Simulation summary

Cs2Li2SiS4 [P-1] was studied in r²SCAN+rVV10, where its formation energy per atom equals -1.42 eV atom⁻¹.
Within r2SCAN meta-GGA, Al₂Zn₉Ba₃ [Immm] is found to have a formation energy per atom of -0.18 eV atom⁻¹.